DFT results

With r2SCAN on r2SCAN+rVV10 geometries, we obtain for the reaction Si-O + H2S → Si-SH + H-O of one molecule with one Si-O bond in organosilicate glass (SiCOH) with CH3/Si = 1/3 (Si30C10O55H30 model) (at one 1.62 Å bond picked for a low transition state, with the attacked Si bonded to 4 O, and the leaving O to 2 Si at an angle of 122° to the bond) (remark: barely checked against measurements; the glass is a bond-switching model; probably about 0.2 eV too low, to judge by coupled cluster on molecules) a barrier height ΔE‡ relative to the infinitely separated molecule and glass of 1.43 eV and a ΔE‡ relative to the molecule's lowest minimum beside the bond of 1.65 eV.
Calculations on the etch step (*NH)(*O)SiF2 + HF(g) + NH3(g) → (*NH)SiF3 + *OH + NH3(g) (HF breaking the Si-O back bond, with NH3 as the proton's relay; once the site has reacted with 1 HF) on a-Si2N2O (1.7 NH2 nm⁻², 3.4 OH nm⁻², 3.4 NH nm⁻²) (at the Si that starts bonded to F at 1.58, F at 1.60, O at 1.62 and N at 1.68 Å, whose 1.62 Å bond breaks, 1.18 nm² cell) with RPBE//r2SCAN+rVV10 (remark: r2SCAN+rVV10 missed its lab check on barriers; a higher saddle may lie on the way; its edge-sharing tetrahedra may be unusually reactive; one patch of a glass that a learned potential made; one site of one small amorphous model; the surface is metastable, as it has a lower form) yield a barrier height relative to the separated reactants of 1.25 eV and a reverse activation energy relative to the adsorbed products of 1.14 eV.
Calculations on the reaction Ge-Ge + HF → Ge-F + H-Ge of one molecule with one Ge-Ge bond in vitreous GeSe (at one 2.53 Å bond picked as typical, with the attacked Ge bonded to 2 Se and 2 Ge, and the leaving Ge to 2 Se and 2 Ge at angles of 95°, 108° and 139° to the bond) with r2SCAN on r2SCAN+rVV10 geometries (remark: barely checked against measurements; a learned potential made the glass; probably about 0.2 eV too low, to judge by coupled cluster on molecules) yield a barrier height ΔE‡ relative to the infinitely separated molecule and glass of 1.75 eV and a ΔE‡ relative to the molecule's lowest minimum beside the bond of 1.87 eV.
With r2SCAN on r2SCAN+rVV10 geometries, we obtain for the reaction Ta-O + H2S → Ta-SH + H-O of one molecule with one Ta-O bond in amorphous Ta2O5 (at one 1.9 Å bond picked as typical, with the attacked Ta bonded to 6 O, and the leaving O to 2 Ta at an angle of 141° to the bond) (remark: barely checked against measurements; a learned potential made the glass; other bonds change too; probably about 0.2 eV too low, to judge by coupled cluster on molecules; the search is unsure in glasses with a metal; the attacked bond doesn't fully break) a barrier height ΔE‡ relative to the infinitely separated molecule and glass of 2.65 eV and a ΔE‡ relative to the molecule's lowest minimum beside the bond of 0.53 eV.
Calculations on the reaction Si-H + HCl → Si-Cl + H2 of one molecule with one Si-H bond in hydrogenated a-Si containing 10 atomic percent hydrogen (represented by H12Si108) (mean over 3 typical bonds) with rev-vdW-DF2 on r2SCAN+rVV10 geometries (remark: barely checked against measurements; a learned potential made the glass; some cells of the glass have a lower form; probably about 0.2 eV too low, to judge by coupled cluster on molecules) yield a barrier height ΔE‡ relative to the infinitely separated molecule and glass of 1.10 eV.
With r2SCAN on r2SCAN+rVV10 geometries, we obtain for the reaction Se-Se + H2 → Se-H + H-Se of one molecule with one Se-Se bond in vitreous GeSe2 (at one 2.35 Å bond picked as typical, with the attacked Se bonded to 1 Se and 1 Ge, and the leaving Se to 1 Se and 1 Ge at an angle of 94° to the bond) (remark: barely checked against measurements; a learned potential made the glass; other bonds change too; probably about 0.2 eV too low, to judge by coupled cluster on molecules) a barrier height ΔE‡ relative to the infinitely separated molecule and glass of 1.69 eV and a ΔE‡ relative to the molecule's lowest minimum beside the bond of 1.73 eV.
With r2SCAN+rVV10, we obtain for the reaction Si-C + CH3OH → Si-OCH3 + H-C of one molecule with one Si-C bond in amorphous SiBCN network in which 8% of the atoms are hydrogen (simulation cell Si28B24N54C8H10) (lowest found in a search over such bonds) (remark: barely checked against measurements; the glass is a bond-switching model; this glass's gap and easiest reactions may be those of defects; probably about 0.2 eV too low, to judge by coupled cluster on molecules; the molecule may have easier ways to react; the attacked bond doesn't fully break) a barrier height ΔE‡ relative to the infinitely separated molecule and glass of -0.08 eV.
With HSE06-D3(BJ)//r2SCAN+rVV10, we obtain for the etch step (*Ge)(*GeH)2GeH + Br(g) → (*Ge)(*GeH)2Ge• + HBr(g) (Br• taking H) on (110)-oriented germanium in which every top surface atom carries one H atom (1.36 nm² cell) (remark: this method missed its lab check on barriers; a barrierless path may exist; a higher saddle may lie on the way; a lower path may exist; its electronic state is in doubt; other bonds change too; semilocal DFT tends to lower or remove radicals' barriers; the etchant has already bound at the start; the saddle covers only a later part of the step; the saddle may be that of another motion; without the halogen atom's spin-orbit coupling) a barrier height relative to the separated reactants of -0.47 eV.